Simulation summary

Formula  Symmetry  System  Theory  Atomic volume [Å³/atom]
ScAg3As2O8  C2/m, No. 12  +1.6% isotropic strain within the (100) plane  PBEsol  13.4